Computed values

ZrIn3Y3Te8 (space group No. 166) by PBEsol → B_0 28 GPa
AsTeS2 (space group No. 1) by PET-OMat-S+D3(BJ) (machine-learned potential) (remark: doubtful: it relaxed to a cell whose proportions differ from the given one's by over 8%) → B_0 13 GPa
Sn3Sb2As (space group I4/mmm) by PBEsol → B_0 63 GPa
VTaN (space group No. 156) by PBEsol → B_0 266 GPa
TiZr5N6 (space group No. 174) by MACE-MPA-0 (machine-learned potential) → B_0 215 GPa
Al2Ga4NP3As2 (space group Pm) by PET-MAD-S 1.6 (machine-learned potential) → B_0 83 GPa
GaNiTa (space group No. 187) by PBEsol → B_0 201 GPa
GaAl3P3Bi (space group R3m) by HISS → B_0 81 GPa